First-principles data

We ran optPBE-vdW on a (010) slab of CdZn$_4$S$_3$Te$_2$ in Imm2 (film thickness 8.1 Å) (remark: doubtful: it includes the strain energy of another functional's geometry) and found that its surface energy per unit area is 0.4 J/m^2.
When Ir3PtAl4 in P4/mmm is calculated with r2SCAN+SOC (remark: doubtful: it includes the strain energy of another functional's geometry), the formation energy from the elements is -1.0 eV/atom.